DFT results

monoclinic Ag1 Cu1 In2 Se2 Te2 (space group C2)
functional: r2SCAN+rVV10
bulk elastic modulus: 53 GPa

tetragonal Cu4 Y1 Zn2(312) surface (space group I4/mmm)
functional: r2SCAN meta-GGA
workfunction: 3.7 eV

cubic ordered In0.75Ga1.25O3 (space group Ia-3d)
functional: r2SCAN meta-GGA
m*_DOS,e: 0.22 mₑ
hole density-of-states effective mass: 23.17 mₑ
minimum energy separation to the next conduction band for states near the CBM: 2.51 eV
effective electron mass mn* in the direction of lowest mass: 0.23 mₑ
heaviest principal electron mass: 0.23 mₑ
absolute CBM offset between spin channels: 0.00 eV

Li2Ni3F8 (space group C2/m)
functional: r2SCAN meta-GGA
Λ at κ_cum/κL = 0.5 (r2SCAN phonon BTE, 300 K): 35.4 nm
four-phonon scattering rate of heat-carrying phonons normalized to their total rate at room temperature (Boltzmann equation, r2SCAN functional): 7.9 %

monoclinic Cl1 S1 Sr1 (space group C2/m)
functional: r2SCAN+U
calculated smallest direct gap: 2.79 eV

Ga2BiP (space group I-42d)
functional: HSE06 hybrid DFT
calculated Eg: 0.6 eV

chalcopyrite zinc tin phosphide
functional: derived from AMSET without the carriers' screening of phonons (r2SCAN's bands fitted to HSE06's, with spin-orbit coupling), and from the phonons' Boltzmann equation (r2SCAN)
dimensionless figure of merit at 900 K, optimized over hole concentration, with the phonon thermal conductivity scaled from 300 K: 0.443

tetragonal ordered Mg0.2Cd0.8S (space group I-4)
functional: DD-r2SCANH with spin-orbit coupling
calculated Eg: 3.2 eV

tetragonal B2 Mn1 Ti2 (space group P4/mbm)
functional: r2SCAN meta-GGA
elastic shear modulus: 196 GPa
Young's modulus: 462 GPa

tetragonal Ag1 B1 Hg2 Se4(103) surface (space group I-4)
functional: r2SCAN+rVV10
surface energy σ: 0.4 J/m^2

Mn2CoGa (space group Imm2)
functional: r2SCAN, from the optical spectrum
Drude plasma frequency: 2.22 eV

orthorhombic Cd1 P2 Sr2 (space group Cmc21)
functional: r2SCAN+rVV10
direction-averaged CLTE at room temperature (full QHA with r2SCAN): 14.1 10⁻⁶/K
percentage of the positive CTE contribution offset by negative-Grüneisen modes at room temperature (r2SCAN): 0.00 %